Calculated properties

Within r2SCAN, an O atom (bonded to 3 In and 1 Ga; 2.87 Å from the defect) at an O vacancy (charge +2; the missing O was bonded to 1 In and 2 Ga; nearest metals Ga at 2.4 Å, In at 2.5 Å, Ga at 3.4 Å, In at 3.4 Å and Ga at 3.4 Å) in amorphous oxide with a metal composition of In:Ga:Zn = 2:3:1 (remark: not checked against measurements; a learned potential made the glass; includes a lasting rearrangement of the glass; without the cell's charged background, about 0.2 eV higher per unit of positive charge; with the core hole its sign may differ) is found to have an initial-state O 1s core-level shift (CLS) from the mean O binding energy in the defect-free film of 0.33 eV and an initial-state O 1s core-level binding energy shift relative to the same atom in the defect-free structure of 0.07 eV.
An O atom (bonded to 2 In and 1 Zn; to 2 In and 2 Zn without the defect; 3.75 Å from the defect) at interstitial H (charge -1; as a hydroxyl; nearest metals Zn at 2.1 Å, Zn at 2.3 Å, Zn at 2.4 Å, In at 2.5 Å and In at 2.7 Å) in amorphous oxide with a metal composition of In:Ga:Zn = 2:1:3 was studied in r2SCAN (remark: not checked against measurements; a learned potential made the glass; the structure isn't a minimum in HSE06; metals trap two of the electrons, and in HSE06 such forms are almost never as stable as charge +1; includes a lasting rearrangement of the glass; without the cell's charged background, about 0.2 eV higher per unit of positive charge; with the core hole its sign may differ), where its initial-state O 1s core-level shift (CLS) from the mean O binding energy in the defect-free film equals -0.39 eV and its initial-state O 1s core-level binding energy shift relative to the same atom in the defect-free structure equals -0.23 eV.
An O atom (bonded to 1 In and 2 Ga; 3.71 Å from the defect) at an O vacancy holding one H (charge +1; as H on metal; the missing O was bonded to 1 In and 3 Ga; nearest metals Ga at 1.9 Å, Ga at 1.9 Å, Ga at 2.2 Å, In at 2.3 Å and Ga at 3.4 Å) in amorphous indium gallium oxide with an atomic In:Ga ratio of 1:2 was studied in r2SCAN (remark: not checked against measurements; a learned potential made the glass; without the cell's charged background, about 0.2 eV higher per unit of positive charge; with the core hole its sign may differ), where its initial-state O 1s core-level shift (CLS) from the mean O binding energy in the defect-free film equals 0.21 eV and its initial-state O 1s core-level binding energy shift relative to the same atom in the defect-free structure equals 0.24 eV.
Within r2SCAN, an O atom (bonded to 1 Ga and 3 Zn; 3.79 Å from the defect) at an O vacancy holding one H (charge +1; as H on metal; the missing O was bonded to 1 Ga and 3 Zn; nearest metals Ga at 1.8 Å, Zn at 2.1 Å, Zn at 2.6 Å, Zn at 2.8 Å and Ga at 3.2 Å) in amorphous Ga-Zn oxide (Ga:Zn = 1:5) (remark: not checked against measurements; a learned potential made the glass; without the cell's charged background, about 0.2 eV higher per unit of positive charge; with the core hole its sign may differ) is found to have an initial-state O 1s core-level shift (CLS) from the mean O binding energy in the defect-free film of 0.95 eV and an initial-state O 1s core-level binding energy shift relative to the same atom in the defect-free structure of 0.16 eV.
Within r2SCAN, an O atom (of a hydroxyl; neighbours In at 2.27 Å (which has 5 O), In at 2.30 Å (4 O), In at 2.31 Å (5 O); H at 0.985 Å; 0.99 Å from the defect) at an O vacancy holding two H (charge +2; as one H on metal and a hydroxyl; the missing O was bonded to 3 In; nearest metals In at 2.2 Å, In at 2.3 Å, In at 2.4 Å, In at 3.2 Å and In at 3.2 Å) in amorphous In2O3 (remark: not checked against measurements; a learned potential made the glass; without the cell's charged background, about 0.2 eV higher per unit of positive charge; with the core hole its sign may differ) is found to have an initial-state O 1s core-level shift (CLS) from the mean O binding energy in the defect-free film of 0.90 eV and an initial-state O 1s core-level binding energy shift relative to the same atom in the defect-free structure of 1.52 eV.
Within r2SCAN, an O atom (bonded to 1 In and 3 Zn; 3.17 Å from the defect) at an O vacancy (charge 0; the missing O was bonded to 1 In and 2 Zn; nearest metals Zn at 1.7 Å, Zn at 1.8 Å, In at 1.8 Å, In at 3.2 Å and Ga at 3.5 Å) in amorphous oxide with a metal composition of In:Ga:Zn = 3:1:2 (remark: not checked against measurements; a learned potential made the glass; with the core hole its sign may differ) is found to have an initial-state O 1s core-level shift (CLS) from the mean O binding energy in the defect-free film of -0.49 eV and an initial-state O 1s core-level binding energy shift relative to the same atom in the defect-free structure of 0.04 eV.
An O atom (bonded to 2 In and 1 Ga; 3.78 Å from the defect) at an O vacancy holding two H (charge 0; as two H on metals; the missing O was bonded to 2 In, 1 Ga and 1 Zn; nearest metals Zn at 1.7 Å, Ga at 2.0 Å, In at 2.8 Å, In at 2.8 Å and In at 3.2 Å) in amorphous oxide with a metal composition of In:Ga:Zn = 3:2:1 was studied in r2SCAN (remark: not checked against measurements; a learned potential made the glass; includes a lasting rearrangement of the glass; with the core hole its sign may differ), where its initial-state O 1s core-level shift (CLS) from the mean O binding energy in the defect-free film equals -0.32 eV and its initial-state O 1s core-level binding energy shift relative to the same atom in the defect-free structure equals -0.26 eV.
An O atom (bonded to 2 Ga and 1 Zn; 3.18 Å from the defect) at an O vacancy (charge +2; the missing O was bonded to 2 Ga and 1 Zn; nearest metals Ga at 2.3 Å, Zn at 2.3 Å, Ga at 2.4 Å, Ga at 3.1 Å and Ga at 3.4 Å) in amorphous gallium zinc oxide with an atomic Ga:Zn ratio of 2:1 was studied in r2SCAN (remark: not checked against measurements; a learned potential made the glass; without the cell's charged background, about 0.2 eV higher per unit of positive charge; with the core hole its sign may differ), where its initial-state O 1s core-level shift (CLS) from the mean O binding energy in the defect-free film equals 0.14 eV and its initial-state O 1s core-level binding energy shift relative to the same atom in the defect-free structure equals 0.07 eV.
Within r2SCAN, an O atom (bonded to 2 In and 1 Ga; 3.25 Å from the defect) at interstitial H (charge -1; as a hydroxyl; nearest metals Ga at 2.3 Å, In at 2.4 Å, Ga at 2.6 Å, In at 2.6 Å and In at 3.4 Å) in amorphous indium gallium oxide with an atomic In:Ga ratio of 3:1 (remark: not checked against measurements; a learned potential made the glass; it may ionize in a larger cell; metals trap two of the electrons, and in HSE06 such forms are almost never as stable as charge +1; without the cell's charged background, about 0.2 eV higher per unit of positive charge; with the core hole its sign may differ) is found to have an initial-state O 1s core-level shift (CLS) from the mean O binding energy in the defect-free film of 0.03 eV and an initial-state O 1s core-level binding energy shift relative to the same atom in the defect-free structure of 0.02 eV.
Within r2SCAN, an O atom (bonded to 2 Ga and 1 Zn; 2.69 Å from the defect) at an O vacancy (charge +2; the missing O was bonded to 1 In, 1 Ga and 1 Zn; nearest metals Ga at 2.4 Å, Zn at 2.6 Å, In at 2.6 Å, Ga at 2.8 Å and Ga at 2.9 Å) in amorphous oxide with a metal composition of In:Ga:Zn = 1:4:1 (remark: not checked against measurements; a learned potential made the glass; without the cell's charged background, about 0.2 eV higher per unit of positive charge; with the core hole its sign may differ) is found to have an initial-state O 1s core-level shift (CLS) from the mean O binding energy in the defect-free film of -0.10 eV and an initial-state O 1s core-level binding energy shift relative to the same atom in the defect-free structure of 0.55 eV.
Within r2SCAN, an O atom (bonded to 3 In and 1 Ga; 3.29 Å from the defect) at an O vacancy holding one H (charge +1; as H on metal; the missing O was bonded to 2 In, 1 Ga and 1 Zn; nearest metals Ga at 1.9 Å, In at 2.3 Å, Zn at 2.5 Å, In at 2.7 Å and In at 3.9 Å) in amorphous oxide with a metal composition of In:Ga:Zn = 4:1:1 (remark: not checked against measurements; a learned potential made the glass; without the cell's charged background, about 0.2 eV higher per unit of positive charge; with the core hole its sign may differ) is found to have an initial-state O 1s core-level shift (CLS) from the mean O binding energy in the defect-free film of 0.64 eV and an initial-state O 1s core-level binding energy shift relative to the same atom in the defect-free structure of 0.09 eV.
An O atom (bonded to 2 Ga and 1 Zn; 3.84 Å from the defect) at interstitial H (charge +1; as a hydroxyl; nearest metals Ga at 2.4 Å, Ga at 2.4 Å, Ga at 2.8 Å, Zn at 2.9 Å and Ga at 3.0 Å) in amorphous gallium zinc oxide with an atomic Ga:Zn ratio of 5:1 was studied in r2SCAN (remark: not checked against measurements; a learned potential made the glass; without the cell's charged background, about 0.2 eV higher per unit of positive charge; with the core hole its sign may differ), where its initial-state O 1s core-level shift (CLS) from the mean O binding energy in the defect-free film equals -0.35 eV and its initial-state O 1s core-level binding energy shift relative to the same atom in the defect-free structure equals 0.00 eV.
An O atom (bonded to 3 Ga; 3.61 Å from the defect) at an O vacancy holding one H (charge +1; as H on metal; the missing O was bonded to 3 Ga; nearest metals Ga at 1.9 Å, Ga at 2.2 Å, Ga at 2.6 Å, Ga at 2.7 Å and Ga at 2.9 Å) in amorphous-phase Ga2O3 was studied in r2SCAN (remark: not checked against measurements; a learned potential made the glass; without the cell's charged background, about 0.2 eV higher per unit of positive charge; with the core hole its sign may differ), where its initial-state O 1s core-level shift (CLS) from the mean O binding energy in the defect-free film equals 0.03 eV and its initial-state O 1s core-level binding energy shift relative to the same atom in the defect-free structure equals 0.06 eV.
An O atom (bonded to 2 In and 1 Ga; 2.40 Å from the defect) at an O vacancy with one H 3.9 Å away (charge -1; as H on metal; the missing O was bonded to 1 In, 2 Ga and 1 Zn; the metals nearest to the vacant site are Ga at 1.8 Å, In at 2.0 Å, In at 2.2 Å, Zn at 2.5 Å and In at 3.2 Å) in amorphous oxide with a metal composition of In:Ga:Zn = 1:2:1 was studied in r2SCAN (remark: not checked against measurements; a learned potential made the glass; the structure isn't a minimum in HSE06; metals trap two of the electrons, and in HSE06 such forms are almost never as stable as charge +1; without the cell's charged background, about 0.2 eV higher per unit of positive charge; with the core hole its sign may differ), where its initial-state O 1s core-level shift (CLS) from the mean O binding energy in the defect-free film equals -0.65 eV and its initial-state O 1s core-level binding energy shift relative to the same atom in the defect-free structure equals -0.27 eV.
An O atom (bonded to 1 In and 2 Ga; 3.59 Å from the defect) at an O vacancy (charge +2; the missing O was bonded to 2 In and 1 Ga; nearest metals Ga at 2.0 Å, In at 2.3 Å, In at 2.6 Å, Ga at 2.9 Å and Ga at 3.7 Å) in amorphous In-Ga oxide (In:Ga = 2:1) was studied in r2SCAN (remark: not checked against measurements; a learned potential made the glass; without the cell's charged background, about 0.2 eV higher per unit of positive charge; with the core hole its sign may differ), where its initial-state O 1s core-level shift (CLS) from the mean O binding energy in the defect-free film equals 0.12 eV and its initial-state O 1s core-level binding energy shift relative to the same atom in the defect-free structure equals 0.38 eV.
An O atom (neighbours In at 2.03 Å (which has 5 O), In at 2.07 Å (5 O), In at 2.10 Å (6 O); 2.58 Å from the defect) at an O vacancy with one H 4.6 Å away (charge +1; as H on metal; the missing O was bonded to 1 In and 3 Zn; the metals nearest to the vacant site are Zn at 1.9 Å, Zn at 2.3 Å, In at 2.6 Å, Zn at 2.9 Å and Ga at 3.2 Å) in amorphous InGaZnO4 (cooled at 270 K/ps) was studied in r2SCAN (remark: not checked against measurements; a learned potential made the glass; includes a lasting rearrangement of the glass; without the cell's charged background, about 0.2 eV higher per unit of positive charge; with the core hole its sign may differ), where its initial-state O 1s core-level shift (CLS) from the mean O binding energy in the defect-free film equals -0.53 eV and its initial-state O 1s core-level binding energy shift relative to the same atom in the defect-free structure equals -1.16 eV.
An O atom (bonded to 2 In and 1 Zn; 3.52 Å from the defect) at an O vacancy (charge +2; the missing O was bonded to 3 In and 1 Zn; nearest metals Zn at 1.3 Å, In at 2.3 Å, In at 2.4 Å, In at 2.9 Å and Zn at 3.2 Å) in amorphous indium zinc oxide with an atomic In:Zn ratio of 5:1 was studied in r2SCAN (remark: not checked against measurements; a learned potential made the glass; includes a lasting rearrangement of the glass; without the cell's charged background, about 0.2 eV higher per unit of positive charge; with the core hole its sign may differ), where its initial-state O 1s core-level shift (CLS) from the mean O binding energy in the defect-free film equals -0.77 eV and its initial-state O 1s core-level binding energy shift relative to the same atom in the defect-free structure equals -0.28 eV.
An O atom (bonded to 4 In; 2.90 Å from the defect) at an O vacancy (charge +2; the missing O was bonded to 2 In and 1 Ga; nearest metals Ga at 2.1 Å, In at 2.2 Å, In at 2.3 Å, In at 3.1 Å and Zn at 3.4 Å) in amorphous oxide with a metal composition of In:Ga:Zn = 3:1:1 was studied in r2SCAN (remark: not checked against measurements; a learned potential made the glass; without the cell's charged background, about 0.2 eV higher per unit of positive charge; with the core hole its sign may differ), where its initial-state O 1s core-level shift (CLS) from the mean O binding energy in the defect-free film equals 0.42 eV and its initial-state O 1s core-level binding energy shift relative to the same atom in the defect-free structure equals 0.14 eV.
Within r2SCAN, an O atom (bonded to 2 Ga and 1 Zn; 3.83 Å from the defect) at interstitial H (charge +1; as a hydroxyl; nearest metals Ga at 2.4 Å, Zn at 2.5 Å, Zn at 2.5 Å, Zn at 2.7 Å and Zn at 2.7 Å) in amorphous gallium zinc oxide with an atomic Ga:Zn ratio of 1:2 (remark: not checked against measurements; a learned potential made the glass; includes a lasting rearrangement of the glass; without the cell's charged background, about 0.2 eV higher per unit of positive charge; with the core hole its sign may differ) is found to have an initial-state O 1s core-level shift (CLS) from the mean O binding energy in the defect-free film of 0.26 eV and an initial-state O 1s core-level binding energy shift relative to the same atom in the defect-free structure of 0.11 eV.
Within r2SCAN, an O atom (bonded to 3 In and 1 Zn; 3.10 Å from the defect) at an O vacancy holding one H (charge +1; as H on metal; the missing O was bonded to 3 In and 1 Zn; nearest metals Zn at 1.9 Å, In at 2.1 Å, In at 2.2 Å, In at 2.8 Å and Zn at 3.0 Å) in amorphous oxide with a metal composition of In:Ga:Zn = 5:1:3 (remark: not checked against measurements; a learned potential made the glass; without the cell's charged background, about 0.2 eV higher per unit of positive charge; with the core hole its sign may differ) is found to have an initial-state O 1s core-level shift (CLS) from the mean O binding energy in the defect-free film of 0.07 eV and an initial-state O 1s core-level binding energy shift relative to the same atom in the defect-free structure of 0.05 eV.
An O atom (bonded to 4 Zn; 2.99 Å from the defect) at an O vacancy (charge 0; the missing O was bonded to 1 In and 3 Zn; nearest metals Zn at 1.5 Å, Zn at 2.0 Å, Zn at 2.4 Å, In at 2.5 Å and Zn at 3.1 Å) in amorphous indium zinc oxide with an atomic In:Zn ratio of 1:5 was studied in r2SCAN (remark: not checked against measurements; a learned potential made the glass; with the core hole its sign may differ), where its initial-state O 1s core-level shift (CLS) from the mean O binding energy in the defect-free film equals -0.22 eV and its initial-state O 1s core-level binding energy shift relative to the same atom in the defect-free structure equals -0.15 eV.
Within r2SCAN, an O atom (neighbours Ga at 1.82 Å (which has 4 O), Ga at 1.87 Å (5 O), In at 2.19 Å (5 O); 2.65 Å from the defect) at interstitial H (charge -1; as H on metal; nearest metals In at 1.8 Å, Ga at 2.9 Å, Ga at 3.0 Å, Ga at 3.2 Å and Ga at 3.3 Å) in amorphous indium gallium oxide with an atomic In:Ga ratio of 1:1 (remark: not checked against measurements; a learned potential made the glass; usually not the lowest form at this charge; without the cell's charged background, about 0.2 eV higher per unit of positive charge; with the core hole its sign may differ) is found to have an initial-state O 1s core-level shift (CLS) from the mean O binding energy in the defect-free film of -0.71 eV and an initial-state O 1s core-level binding energy shift relative to the same atom in the defect-free structure of -0.90 eV.
Within r2SCAN, an O atom (bonded to 1 In, 1 Ga and 1 Zn; to 2 In, 1 Ga and 1 Zn without the defect; 2.38 Å from the defect) at an O vacancy holding one H (charge +1; as H on metal; the missing O was bonded to 2 In and 1 Zn; nearest metals In at 2.1 Å, Zn at 2.5 Å, Zn at 2.6 Å, In at 2.7 Å and Zn at 3.2 Å) in amorphous oxide with a metal composition of In:Ga:Zn = 2:1:2 (remark: not checked against measurements; a learned potential made the glass; without the cell's charged background, about 0.2 eV higher per unit of positive charge; with the core hole its sign may differ) is found to have an initial-state O 1s core-level shift (CLS) from the mean O binding energy in the defect-free film of -0.14 eV and an initial-state O 1s core-level binding energy shift relative to the same atom in the defect-free structure of -0.19 eV.
Within r2SCAN, an O atom (bonded to 2 Ga and 1 Zn; 2.92 Å from the defect) at an O vacancy holding one H (charge -1; as H on metal; the missing O was bonded to 2 Ga and 1 Zn; nearest metals Ga at 1.2 Å, Ga at 1.7 Å, Zn at 2.7 Å, Ga at 3.5 Å and Zn at 3.6 Å) in amorphous gallium zinc oxide with an atomic Ga:Zn ratio of 1:1 (remark: not checked against measurements; a learned potential made the glass; metals trap two of the electrons; without the cell's charged background, about 0.2 eV higher per unit of positive charge; with the core hole its sign may differ) is found to have an initial-state O 1s core-level shift (CLS) from the mean O binding energy in the defect-free film of 0.25 eV and an initial-state O 1s core-level binding energy shift relative to the same atom in the defect-free structure of -0.11 eV.